Formula; Space group; Theory; Mixing energy relative to GaSiO3 and AlSiO3 in the P-31m structure [meV per atom]
ordered Al0.5Ga0.5SiO3; P31m; RPA@r²SCAN; -15.93